Formula  Space group  Case  Theory  H2O adsorption energy (RPBE) [eV]
FeCoAlSi  F-43m  (110) surface, slab: large  RPBE  -0.21